First-principles data

HSE run on YAlSi₂ (P-3m1, trigonal), V(Si)⁰ (4-fold site), 32-atom cell, from the pure elements (remark: doubtful: it includes the strain energy of another functional's geometry) finished: ΔEf = 1.6 eV